DFT results

Zr3CN2 (Immm), (010) surface, 9.2 Å film by LDA -> calculated band gap 0.00 eV
NaNCO (11-20) (#160), film 5.2 angstroms in thickness by HSE06@PBE -> calculated band gap 5.71 eV